Calculated properties

formula  symmetry  method  result  experiment
ordered W0.75Mo0.25Ta2  Immm  DFT-r2SCAN  density 16.89 g/cm³; mean distance to the nearest neighbour 2.793 Å; lattice constant a 4.598 Å; lattice constant b 6.511 Å; lattice constant c 13.76 Å; mean distance from Mo to its 8 nearest neighbours 2.784 Å  -
MgPtZn  Pm  DFT-PBEsol  density 10.42 g/cm³; mean distance to the nearest neighbour 2.675 Å; lattice constant a 4.066 Å; lattice constant b 3.634 Å; lattice constant c 6.466 Å; β of the conventional cell 108.2 °  -
CdSiPBi  I212121  DFT-r2SCAN  density 5.918 g/cm³; mean distance to the nearest neighbour 2.474 Å; lattice constant a 5.876 Å; lattice constant b 6.254 Å; lattice constant c 11.62 Å; mean distance from the Bi site to its 4 nearest neighbours 2.752 Å  -
NaCaSeCl  R3m  DFT-r2SCAN  density 2.907 g/cm³; mean distance to the nearest neighbour 2.884 Å; lattice constant a 4.191 Å; lattice constant c 20.00 Å; mean distance from the Ca site to its 6 nearest neighbours 2.900 Å  -
BeZnS2  P-4m2  DFT-r2SCAN  density 3.404 g/cm³; mean distance to the nearest neighbour 2.184 Å; lattice constant a 3.610 Å; lattice constant c 5.186 Å; shortest distance from Zn to another atom 2.307 Å  -
Hf2Pt3Al  R-3m  DFT-r2SCAN  density 15.96 g/cm³; mean distance to the nearest neighbour 2.696 Å; lattice constant a 5.326 Å; lattice constant c 12.31 Å; mean distance from the Hf site to its 16 nearest neighbours 3.099 Å  -
AgGaSO5  C2/c  DFT-r2SCAN  density 5.157 g/cm³; mean distance to the nearest neighbour 1.663 Å; lattice constant a 6.886 Å; lattice constant b 8.818 Å; lattice constant c 6.715 Å; β of the conventional cell 113.8 °  -
AlP  P42/mnm  DFT-r2SCAN  density 2.238 g/cm³; mean distance to the nearest neighbour 2.355 Å; lattice constant a 6.643 Å; lattice constant c 3.898 Å; shortest distance from Al to another atom 2.355 Å  AlP (cubic, F-43m): density = 2.4 g/cm³ (300 K)
Pb2SiGe2C  P3m1  DFT-r2SCAN  density 7.001 g/cm³; mean distance to the nearest neighbour 2.355 Å; lattice constant a 4.026 Å; lattice constant c 10.14 Å; mean distance from Ge to its 4 nearest neighbours 2.500 Å; mean distance from C to its 4 nearest neighbours 2.318 Å  -
Al4N2PAs  I-4  DFT-r2SCAN  density 3.338 g/cm³; mean distance to the nearest neighbour 2.051 Å; lattice constant a 4.993 Å; lattice constant c 9.652 Å; mean distance from the Al site to its 2 nearest neighbours 1.944 Å  -
Ca4GeAs  P4/mmm  DFT-r2SCAN  density 2.899 g/cm³; mean distance to the nearest neighbour 3.053 Å; lattice constant a 5.002 Å; lattice constant c 7.048 Å; mean distance from the Ge site to its 8 nearest neighbours 3.050 Å  -
SrErAu2Ga2  P-3m1  DFT-PBEsol  density 9.832 g/cm³; mean distance to the nearest neighbour 2.825 Å; lattice constant a 4.545 Å; lattice constant c 7.442 Å; mean distance from the Er site to its 12 nearest neighbours 3.046 Å  -